When SrIn$_{2}$ (space group P4/nmm, No. 129) is calculated with GGA-PBEsol, the density of states within about 0.2 eV of the Fermi level is 0.320 states/eV per atom and the resistivity times mean free path, ρλ (in the basal plane) is 21.28 10⁻¹⁶ Ω m².

We ran PBEsol+U on MoMn$_{2}$O$_{6}$ (space group P-31m, No. 162) and found that its density of states within about 0.2 eV of the Fermi level is 0.165 states/eV per atom, its spin polarisation near the Fermi level is 100 % and its largest spin moment on one atom is 3.411 μB.

When TaZrWSi$_{6}$ (space group Fmm2, No. 42) is calculated with r²SCAN, the density of states within about 0.2 eV of the Fermi level is 0.207 states/eV per atom.

We ran WC on Y$_{2}$AuZn (space group P4/mmm, No. 123) and found that its density of states within about 0.2 eV of the Fermi level is 0.732 states/eV per atom and its mean Fermi velocity is 3.518 10⁵ m/s.

We ran r2SCAN+D3(BJ)-ATM on VAgZn2 (space group P4/mmm) (on the lattice of VAgAl2) and found that its density of states within about 0.2 eV of the Fermi level is 0.538 states/eV per atom, its mean Fermi velocity is 4.304 10⁵ m/s, its Drude plasma energy (mean over directions) is 4.599 eV, its Drude plasma energy (in the basal plane) is 4.836 eV, its Drude plasma energy (along c) is 4.086 eV and its resistivity times mean free path, ρλ (mean over directions) is 12.58 10⁻¹⁶ Ω m².

When PtAuCuZn (space group Pmmm) is calculated with GGA-PBEsol, the density of states within about 0.2 eV of the Fermi level is 0.187 states/eV per atom, the mean Fermi velocity is 7.640 10⁵ m/s, the shear modulus (Hill average) is 69.36 GPa, the Young's modulus (Hill average) is 185.4 GPa, the Drude plasma energy (mean over directions) is 5.863 eV and the resistivity times mean free path, ρλ (mean over directions) is 14.86 10⁻¹⁶ Ω m².

When ZrMoNiSi$_{3}$ (space group Amm2, No. 38) is calculated with WC, the density of states within about 0.2 eV of the Fermi level is 0.473 states/eV per atom.

When Sc3ZrCu2 (space group P4/mmm) is calculated with GGA-PBEsol, the density of states within about 0.2 eV of the Fermi level is 0.886 states/eV per atom, the shear modulus (Hill average) is 44.03 GPa, the Young's modulus (Hill average) is 113.2 GPa, the elastic constant C11 is 140.9 GPa, the elastic constant C12 is 59.55 GPa and the elastic constant C13 is 65.39 GPa.